Calculated properties

compound  case  theory  remark  result
zirconium silicate model compound SiF3-OZr(OH)3 undergoing Si–O cleavage by OH⁻ in aqueous medium  3 additional explicit H₂O, etchant at 1 mol L⁻¹, associative reaction path  ωB97M-V/SMD//B3LYP-D4  this method missed its lab check; the change with temperature is unreliable; the metal has fewer neighbors than in many solids, so may react far more easily than its film; the metal may hold too few waters; forms with a further bridge, which can be much lower, were left out  Gibbs energy barrier at 80 °C (largest rise from the reactants or any minimum reached first) 45.5 kJ/mol; log10 of the Eyring rate per bond in s⁻¹ (80 °C, 1 mol/L of etchant) 6.1
cleavage of the Si–Ge bond by aqueous HF2⁻ in the Si(OH)3-Ge(GeH3)3 cluster model of SiGe  3 additional explicit H₂O, etchant at 1 mol L⁻¹, associative reaction path  ωB97M-V/SMD//B3LYP-D4  this method missed its lab check; the change with temperature is unreliable; ωB97M-V's barriers for Ge and SiGe are far above those from measured etch rates  Gibbs energy barrier at 80 °C (largest rise from the reactants or any minimum reached first) 62.1 kJ/mol; log10 of the Eyring rate per bond in s⁻¹ (80 °C, 1 mol/L of etchant) 3.7
the aqueous cleavage of the Mo-N bond of MoO2(OH)-NHMoO2OH (a cluster model of the oxidised surface of a nitride of Mo) by H2O2 (keeping its O-O bond)  3 further explicit waters, etchant at 1 mol/L, a path on which the metal first binds the new group  ωB97M-V/SMD//B3LYP-D4  this method missed its lab check; the change with temperature is unreliable; the metal has fewer neighbors than in many solids, so may react far more easily than its film; the metal may hold too few waters; ωB97M-V's barriers on metals are below measured ones; forms with a further bridge, which can be much lower, were left out  Gibbs energy barrier at 80 °C (largest rise from the reactants or any minimum reached first) 21.4 kJ/mol; log10 of the Eyring rate per bond in s⁻¹ (80 °C, 1 mol/L of etchant) 9.7
Si–O bond scission of Si(CH3)2–O by aqueous OH⁻ in cyclic Si(CH3)2O(SiH2O)3 (cluster model for a low-dielectric-constant organosilicate)  3 additional explicit H₂O, etchant at 1 mol L⁻¹, associative reaction path  ωB97M-V/SMD//B3LYP-D4  this method missed its lab check; the change with temperature is unreliable  Gibbs energy barrier at 80 °C (largest rise from the reactants or any minimum reached first) 78.6 kJ/mol; log10 of the Eyring rate per bond in s⁻¹ (80 °C, 1 mol/L of etchant) 1.2
cleavage of the Si–Ge bond by aqueous OH⁻ in the Si(GeH3)(OH)2-GeH3 cluster model of SiGe  4 additional explicit H₂O, etchant at 1 mol L⁻¹, associative reaction path  ωB97M-V/SMD//B3LYP-D4  this method missed its lab check; the change with temperature is unreliable; ωB97M-V's barriers for Ge and SiGe are far above those from measured etch rates  Gibbs energy barrier at 80 °C (largest rise from the reactants or any minimum reached first) 57.8 kJ/mol; log10 of the Eyring rate per bond in s⁻¹ (80 °C, 1 mol/L of etchant) 4.3
the aqueous cleavage of the Si-N bond of Si(OSiH3)3-NHSiH3 (a cluster model of silicon oxynitride) by F⁻ with NH4⁺  3 further explicit waters, etchant at 1 mol/L, its parts already together, associative path  ωB97M-V/SMD//B3LYP-D4  this method missed its lab check; the change with temperature is unreliable; ωB97M-V's Si-N barriers are far below those from measured etch rates  Gibbs energy barrier at 80 °C (largest rise from the reactants or any minimum reached first) 62.8 kJ/mol; log10 of the Eyring rate per bond in s⁻¹ (80 °C, 1 mol/L of preassociated etchant) 3.6
wet-etch step in which aqueous F⁻ breaks the Ge-O bond of Ge(OH)3-OSiH3 (cluster model for SiGe oxide)  4 additional explicit H₂O, etchant at 1 mol L⁻¹, associative reaction path  ωB97M-V/SMD//B3LYP-D4  this method missed its lab check; the change with temperature is unreliable  Gibbs energy barrier at 80 °C (largest rise from the reactants or any minimum reached first) 66.6 kJ/mol; log10 of the Eyring rate per bond in s⁻¹ (80 °C, 1 mol/L of etchant) 3.0
the aqueous cleavage of the Si-H bond of Si(OH)-H on an edge of a ten-atom cage cut from silicon and capped with H, as on a (100) face (a cluster model of silicon) by OH⁻ with N(CH3)4⁺  3 further explicit waters, etchant at 1 mol/L, its parts already together, associative path  ωB97M-V/SMD//B3LYP-D4  this method missed its lab check; the change with temperature is unreliable  Gibbs energy barrier at 80 °C (largest rise from the reactants or any minimum reached first) 47.7 kJ/mol; log10 of the Eyring rate per bond in s⁻¹ (80 °C, 1 mol/L of preassociated etchant) 5.8
aqueous cleavage of the Si-C bond of Si(OH)F2-CH2SiH3 (a cluster model of SiC or SiCO) by water (helped by ethylenediamine)  3 additional explicit H₂O, etchant at 1 mol L⁻¹, associative reaction path  ωB97M-V/SMD//B3LYP-D4  this method missed its lab check; the change with temperature is unreliable  Gibbs energy barrier at 80 °C (largest rise from the reactants or any minimum reached first) 131.2 kJ/mol; log10 of the Eyring rate per bond in s⁻¹ (80 °C, 1 mol/L of etchant) -6.5
the aqueous cleavage of the Si-O bond of Si(NH2)(OH)2-OSiH3 (a cluster model of silicon oxynitride) by H2PO4⁻  3 further explicit waters, etchant at 1 mol/L, associative path  ωB97M-V/SMD//B3LYP-D4  this method missed its lab check; the change with temperature is unreliable; probably overstates the barrier, as another protonated group would leave first  Gibbs energy barrier at 80 °C (largest rise from the reactants or any minimum reached first) 75.3 kJ/mol; log10 of the Eyring rate per bond in s⁻¹ (80 °C, 1 mol/L of etchant) 1.7; Gibbs energy barrier at 160 °C (largest rise from the reactants or any minimum reached first) 76.8 kJ/mol; log10 of the Eyring rate per bond in s⁻¹ (160 °C, 1 mol/L of etchant) 3.7
H3O⁺-mediated Al–P bond hydrolysis in Al(OH)2(H2O)–PH2 (AlP cluster model) in aqueous solution  3 additional explicit water molecules, 1 M etchant, hydrolysis  ωB97M-V/SMD//B3LYP-D4  this method missed its lab check; the change with temperature is unreliable; the metal has fewer neighbors than in many solids, so may react far more easily than its film; the metal may hold too few waters; ωB97M-V's barriers on metals are below measured ones  Gibbs energy barrier at 80 °C (largest rise from the reactants or any minimum reached first) 45.2 kJ/mol; log10 of the Eyring rate per bond in s⁻¹ (80 °C, 1 mol/L of etchant) 6.2; Gibbs energy barrier at 160 °C (largest rise from the reactants or any minimum reached first) 62.4 kJ/mol; log10 of the Eyring rate per bond in s⁻¹ (160 °C, 1 mol/L of etchant) 5.4
rupture of the Si–N bond of Si(CH3)(NH2)2-NHSiH3 (a molecular model of SiCN) in water on attack by HO2⁻ (whose O–O linkage stays intact)  3 additional explicit H₂O, etchant at 1 mol L⁻¹, associative reaction path  ωB97M-V/SMD//B3LYP-D4  this method missed its lab check; the change with temperature is unreliable; ωB97M-V's Si-N barriers are far below those from measured etch rates  Gibbs energy barrier at 80 °C (largest rise from the reactants or any minimum reached first) 78.3 kJ/mol; log10 of the Eyring rate per bond in s⁻¹ (80 °C, 1 mol/L of etchant) 1.3
Si–Si bond cleavage in the silicon cluster model SiH2F-SiH3 by OH⁻ in the presence of N(CH3)4⁺ in aqueous solution  explicit solvation by 3 extra waters, 1 molar etchant in preassociated form, associative channel  ωB97M-V/SMD//B3LYP-D4  this method missed its lab check; the change with temperature is unreliable; rough, as its top isn't a saddle  Gibbs energy barrier at 80 °C (largest rise from the reactants or any minimum reached first) 35.4 kJ/mol; log10 of the Eyring rate per bond in s⁻¹ (80 °C, 1 mol/L of preassociated etchant) 7.6
hydrolysis of the In–N bond in the InN cluster model In(OH)F(H2O)-NHIn(OH)2(H2O) by H2O in aqueous solution  hydrolysis in pure water, 3 additional explicit water molecules  ωB97M-V/SMD//B3LYP-D4  this method missed its lab check; the change with temperature is unreliable; the metal has fewer neighbors than in many solids, so may react far more easily than its film; the metal may hold too few waters; ωB97M-V's barriers on metals are below measured ones; forms with a further bridge, which can be much lower, were left out  Gibbs energy barrier at 80 °C (largest rise from the reactants or any minimum reached first) 65.1 kJ/mol; log10 of the Eyring rate per bond in s⁻¹ (80 °C, in pure water) 3.2; Gibbs energy barrier at 160 °C (largest rise from the reactants or any minimum reached first) 67.4 kJ/mol
reaction in which H2O2 oxidises the Ge–Ge bond of the germanium model fragment GeH2(GeH3)-GeH3 in an aqueous medium  +1 explicit H2O, [etchant] = 1 M, one-step oxidation mechanism  ωB97M-V/SMD//B3LYP-D4  this method missed its lab check; the change with temperature is unreliable; ωB97M-V's barriers for Ge and SiGe are far above those from measured etch rates  Gibbs energy barrier at 80 °C (largest rise from the reactants or any minimum reached first) 190.6 kJ/mol; log10 of the Eyring rate per bond in s⁻¹ (80 °C, 1 mol/L of etchant) -15.3
aqueous cleavage of the Si-O bond of Si-OH at a corner of the cage Si4O6, whose other corners bear H (a cluster model of SiO2) by HF2⁻  3 additional explicit H₂O, etchant at 1 mol L⁻¹, associative reaction path  ωB97M-V/SMD//B3LYP-D4  this method missed its lab check; the change with temperature is unreliable  Gibbs energy barrier at 80 °C (largest rise from the reactants or any minimum reached first) 39.5 kJ/mol; log10 of the Eyring rate per bond in s⁻¹ (80 °C, 1 mol/L of etchant) 7.0
cleavage of the In–N bond by aqueous HF2⁻ in the In(NH2)2(NH3)-NHIn(NH2)2(NH3) cluster model of InN  3 additional explicit water molecules, 1 M etchant, pathway in which the metal first binds the incoming group  ωB97M-V/SMD//B3LYP-D4  this method missed its lab check; the change with temperature is unreliable; the metal has fewer neighbors than in many solids, so may react far more easily than its film; the metal may hold too few waters; ωB97M-V's barriers on metals are below measured ones; forms with a further bridge, which can be much lower, were left out  Gibbs energy barrier at 80 °C (largest rise from the reactants or any minimum reached first) 52.8 kJ/mol; log10 of the Eyring rate per bond in s⁻¹ (80 °C, 1 mol/L of etchant) 5.1